DFT results

Q: What does DFT (r2SCAN) give for O incorporated on the F sublattice (2-fold site) in In$_2$AlF$_6$ [C2/m] (8.33% O doping)?
A: The ⟨d$_{NN}$⟩ at the dopant site is 1.789 Å and the atomic volume change ΔΩ/Ω$_0$ is 1.654 %.

Task: estimate the TM result for Mg$_2$Ir$_2$LiZn$_3$ [C222] (remark: doubtful: the cell and its end members may not have kept one structure).
Answer: mixing energy relative to MgIrZn$_2$ and MgIrLi$_2$ in the I4/mmm structure -18.15 meV per atom

Q: What does DFT (PBEsol) give for Cd incorporated on the Au sublattice in AuAg [P-6m2] (5.56% Cd doping)?
A: The electronic density of states near the Fermi level (within about 0.4 eV) is 0.312 states/eV per atom.

Task: estimate the DFT (PBEsol) result for In2Al2As3Sb [Cm] (remark: doubtful: the gap is so narrow that the bands may be crossed or inverted).
Answer: calculated energy gap 0.1 eV

Q: What does vdW-DF-C09 give for Pb incorporated on the In sublattice (site 1 of 2) in ordered In$_{0.5}$Ga$_{0.5}$Se$_{0.25}$Te$_{0.75}$ [P3m1] (on 1 of 8 sublattice sites) (remark: doubtful: the moment doesn't fit the electron count, so bands are partly filled on this k-mesh)?
A: The calculated electronic gap between occupied and empty levels is 0.000 eV.

Q: What does BEEF-vdW give for Sc$_5$PdGa$_4$ (110) [P4/mmm] (7.0 Å slab) (remark: doubtful: it includes the strain energy of another functional's geometry)?
A: The surface energy per unit area is 1.2 J/m^2.

Q: What does DFT-LDA give for MgCN$_2$ (010) [Pnma] (6.5 Å slab)?
A: The calculated min. direct gap is 3.849 eV.

Q: What does DFT (r2SCAN) give for Pd3Au2Mg [Cmmm]?
A: The average volume per atom is 16 Å^3/atom.

Task: estimate the PET-OMat-S (machine-learned potential) result for Ti2NbC [C2/m].
Answer: bulk modulus B 140 GPa

Task: estimate the DFT-LDA result for Sc substituting for Pu in PuPd5Al2 [C2/m] (1 in 4) (remark: doubtful).
Answer: electronic density of states near the Fermi level (within about 0.4 eV) 1.026 states/eV per atom, spin polarization near E$_F$ 73.07 %, net magnetic moment of the simulation cell (spin only) 14.82 Bohr magnetons and maximum atom-resolved spin moment 4.659 Bohr magnetons

Task: estimate the r²SCAN+rVV10 result for a neutral S-site vacancy (site 2 of 5) in a sheet of ordered Sn$_{0.8}$Ge$_{0.2}$SSe (30-atom supercell) (remark: doubtful).
Answer: electron affinity 5.2 eV

Q: What does DFT-LDA give for Cd$_2$HgSSe$_2$ [P3m1] (remark: without LO-TO splitting)?
A: The highest-frequency Γ mode without LO–TO splitting is 265 cm⁻¹.

Q: What does rSCAN give for HfTiV2O8 [Pm] (remark: doubtful: it includes the strain energy of another functional's geometry)?
A: The formation energy per atom is -3.1 eV atom⁻¹.

As measured, bulk MgCl2 (R-3m) has a band gap of 9.2 eV.
Task: estimate the evGW0@PBEsol result for a sheet of alpha-MgCl2 [R-3m] (1 layer) (remark: doubtful).
Answer: calculated energy gap 9.8 eV

Q: What does hybrid DFT (HSE06) give for NbMo$_3$ (110) [Fm-3m] (8.9 Å slab) (remark: doubtful: it includes the strain energy of another functional's geometry)?
A: The surface energy per unit area is 3.1 J/m^2.

Task: estimate the hybrid DFT (HSE06) result for TaAu$_4$ (110) [I4/mmm] (8.2 Å slab) (remark: doubtful: it includes the strain energy of another functional's geometry).
Answer: surface energy per unit area 1.4 J/m^2